optPBE-vdW run on Sn2CaS3(110) surface (space group I4/mmm), 8.6 Å thick film finished: ionization potential = 4.16 eV